Calculated properties

formula; space group; system; functional; remark; result
H-precovered GaN(000-1); -; reaction SiH2(g) + H* → SiH3* (insertion in a surface bond) at a surface N atom, three-quarters of the surface atoms H-terminated, A = 1.05 nm² per cell; r2SCAN+rVV10; -; "d(Si–N) at the TS (bond formed) 2.08 Å; d(Si–H) at the TS (bond formed) 1.58 Å; d(N–H) at the TS (bond cleaved) 1.32 Å; lower bound on the imaginary frequency of the transition state 1245 1/cm"
amorphous ternary oxide containing indium and zinc in a mole ratio of 5 to 1; -; H on metal at an O vacancy holding two H (charge +2); LAK on r2SCAN geometries; "such values missed their lab check, which had only other elements; a learned potential made the glass; some sites include a lasting rearrangement of the glass"; "²H C_Q magnitude (mean of 7 sites) 0.054 MHz; ²H nuclear quadrupole coupling constant C_Q (absolute value, minimum over 7 sites) 0.042 MHz; unsigned quadrupolar coupling C_Q of the ²H nucleus, greatest value among 7 sites 0.069 MHz; 1σ width of the distribution of ²H quadrupolar coupling (C_Q) magnitudes over 7 sites 0.010 MHz; average of abs(C_Q) for hydrogen-2 over the 3 sites where it is bound to 2 In 0.057 MHz; ⟨abs(C_Q)⟩ of ²H over 3 sites bonded to 1 In and 1 Zn 0.052 MHz"
ZrO2:Ca,W (6.25 and 6.25 cat%, respectively) in the monoclinic P21/c phase; -; fully relaxed Zr28Ca2W2O64 supercell, one special quasi-random structure; r2SCAN+rVV10; -; Bader charge of Ca (average) 1.57 e
ferroelectric orthorhombic HfO2; -; Ti–H complex (Ti_Hf–H_i), charge -2, C1 symmetry, local vibrational mode: the highest of 3; RPBE at r2SCAN's lattice; -; harmonic vibrational frequency 1573 1/cm
Si28B24N54C8H10 model of amorphous SiBCN with 8 at.% hydrogen; -; reaction B-N + HBr → B-Br + H-N of one molecule with one B-N bond, scission of a representative 1.43 Å B–N bond, attacked B attached to 2 N and 1 C, leaving-group N to 2 B and 1 Si at 107° and 120° relative to the scissile bond; transition-state theory on r2SCAN+rVV10; "not checked against measurements; the glass is a bond-switching model; the highest of 2 saddles; the attacked bond doesn't fully break; no tunnelling or back reaction"; "log10 prefactor (s⁻¹, incl. ZPE term, 25 °C) 12.0; log10 prefactor (s⁻¹, incl. ZPE term, 400 °C) 11.8; log10 prefactor (s⁻¹, incl. ZPE term, 900 °C) 11.8"
homogeneous gas-phase protolytic reaction between BH2CH3 and H2 producing BH3 and CH4; -; -; ωB97X-D3(BJ); -; "entropy of activation at 298 K and 1 bar (singlet pathway, from separated reactants) -126.8 J/(mol K); ZPVE term in the enthalpy barrier for the singlet channel with respect to infinitely separated reactants 23.9 kJ mol⁻¹"
a-GeS2; -; reaction Ge-S + H2S → Ge-SH + H-S of one molecule with one Ge-S bond, pre-reaction complex at one 2.14 Å bond chosen for a low-energy transition state, attacked Ge bonded to 3 S, leaving S bonded to 2 Ge, Ge–S–Ge angle 100°; r2SCAN+rVV10; a learned potential made the glass; "Ge–S distance (attacked atom to leaving atom) 2.19 Å; separation between the Ge under attack and the incoming molecule's S 2.43 Å; distance between the S of the molecule and the transferred H 1.39 Å; distance between the leaving-group sulfur and the transferring hydrogen 3.51 Å"
diamond cubic Si; Fd-3m; Bi on Si's site next to Pt on Si's site, net spin 0 μB at charge +1 and 1 μB at charge 0; r2SCAN; "the spin is unsure; from an extrapolated curve; such values missed their lab check"; "relaxation energy in charge state 0, from the equilibrium geometry of charge state +1 0.16 eV; Huang–Rhys factor S for relaxation in charge state 0 from the geometry of charge state +1 14"